Simulation summary

spin-polarized r2SCAN+rVV10 on geometries relaxed without spin run on a shorted capacitor of wurtzite Al0.67Sc0.33N (0001) between Mo(110) electrodes, 8 cation planes thick, ordered alloy with zigzag chains of the rarer cation, bcc Mo strained to fit the film, single domain, with Ti in place of the metal of the electrode's first plane at its top interface, polarized toward the top interface (remark: the same calculation in HSE06 missed its lab check; an interface reacted) finished: Schottky barrier for electrons ΦBn (P away from the contact) = 1.06 eV, n-type Schottky barrier with polarisation pointing towards the interface = 0.85 eV, hole Schottky barrier height with polarization pointing away from the interface = 2.24 eV, hole injection barrier at the electrode to which the polarization points = 2.45 eV
PBEsol with a finer k-mesh on r2SCAN+rVV10 geometries run on ferroelectric Pca2_1 Hf0.5Zr0.5O2(001) film sandwiched between Mo(110) electrodes under short-circuit conditions, 8 cation planes thick, ordered alloy, bcc Mo strained to fit the film, abrupt single-domain model, polarization counted from cubic fluorite, with Sc in place of all the outermost cations and 1/2 O removed for each outermost cation at its top interface, polarized toward the top interface (remark: the same calculation in HSE06 missed its lab check; the film became distorted at an interface) finished: Schottky barrier for electrons ΦBn (P away from the contact) = 1.28 eV, n-type Schottky barrier with polarisation pointing towards the interface = 0.64 eV, hole Schottky barrier height with polarization pointing away from the interface = 2.75 eV, hole injection barrier at the electrode to which the polarization points = 3.38 eV
PBEsol with a finer k-mesh on r2SCAN+rVV10 geometries run on shorted capacitor of tetragonal (P4mm) PbZr0.5Ti0.5O3 (001) between Ru(0001) electrodes, 11 cation planes thick, ending in PbO, ordered alloy, hcp Ru strained to fit the film, single domain (remark: the same calculation in HSE06 missed its lab check; an interface reacted) finished: Schottky barrier for electrons ΦBn (P away from the contact) = 0.66 eV, n-type Schottky barrier with polarisation pointing towards the interface = 1.24 eV, hole Schottky barrier height with polarization pointing away from the interface = 1.72 eV, hole injection barrier at the electrode to which the polarization points = 1.14 eV
TASK on r2SCAN+rVV10 geometries run on FE Hf0.5Zr0.5O2(111) (Pca2_1) between (111)-oriented rhodium plates with no voltage across them, 6 cation planes thick, ordered alloy, fcc Rh strained to fit the film, abrupt single-domain model, polarization counted from cubic fluorite, with 1 O added for each outermost cation at its top interface, polarized toward the top interface (remark: the same calculation in HSE06 missed its lab check) finished: Schottky barrier for electrons ΦBn (P away from the contact) = 2.59 eV, n-type Schottky barrier with polarisation pointing towards the interface = 3.50 eV, hole Schottky barrier height with polarization pointing away from the interface = 2.75 eV, hole injection barrier at the electrode to which the polarization points = 1.84 eV
r2SCAN+rVV10 run on orthorhombic (Pca2_1) Hf0.5Zr0.5O2(001) ferroelectric capacitor with Ti-terminated TiN(111) electrodes at zero bias, 8 cation planes thick, ordered alloy, rock-salt TiN strained to fit the film, abrupt single-domain model, polarization counted from cubic fluorite, with W in place of the metal of the electrode's first plane at its top interface, polarized away from the top interface (remark: the same calculation in HSE06 missed its lab check; the film became distorted at an interface) finished: Schottky barrier for electrons ΦBn (P away from the contact) = 1.33 eV, n-type Schottky barrier with polarisation pointing towards the interface = 0.39 eV, hole Schottky barrier height with polarization pointing away from the interface = 3.24 eV, hole injection barrier at the electrode to which the polarization points = 4.18 eV